At the r2SCAN meta-GGA level, Mn4Ga3Ge in No. 146 shows a crystallographic density Dx of 7.08 g/cc, an energy relative to competing phases of 91 meV per atom, a cohesive energy of the solid of 3.29 eV/atom and a total DOS at the Fermi energy of 0.64 per eV per atom.
According to r2SCAN meta-GGA, ZnAl2S4 in No. 82 has a net magnetization of 0.0 μ_B/atom.
According to vdW-DF3-opt2, AgCuSb2Te2S2 in No. 6 has a net magnetization of 0.0 μ_B/atom.
According to r2SCAN meta-GGA, Fe6Co2Rh3Ga in No. 10 has a highest magnetic moment on any atom of 3.23 μB, a μ0M of 1.84 T, an absolute spin polarisation at the Fermi level of 44 % and an energy by which FM order is favored over the best competing order of 83 meV per magnetic atom.
At the r2SCAN+U level, PtTiF4 in P21/m (remark: the magnetic order is undecided) shows a μ0M of 0.05 T, an absolute spin polarisation at the Fermi level of 18 % and an energy by which FM order is favored over the best competing order of 0.0 meV per magnetic atom.
At the r2SCAN meta-GGA level, Ag2Mg2SiO5 in No. 5 shows a net magnetization of 0.0 μ_B/atom.
According to r2SCAN meta-GGA, a (101)-oriented surface of FeRhAl2 in No. 139 has an electron work function of 4.2 eV.
At the r2SCAN meta-GGA level, Y2ScH6 in I4/mmm shows an atomic volume of 11 A^3/atom.
According to r2SCAN+U, Ni10Re2O17 in P-3 has a formation energy per atom of -1.4 eV/atom.
According to HSE06 hybrid DFT, Li2FeP4O12 in No. 62 has a formation energy per atom of -2.3 eV/atom.
According to r2SCAN meta-GGA, K3MnGa2O6(OH)4 in Cm has a shear modulus G of 10 GPa and a Young's modulus of 26 GPa.
According to r2SCAN meta-GGA, Sc4Si3 in No. 62 (remark: the magnetic order is undecided) has a highest magnetic moment on any atom of 0.15 μB, a μ0M of 0.07 T, an absolute spin polarisation at the Fermi level of 13 % and an energy by which FM order is favored over the best competing order of 1 meV per magnetic atom.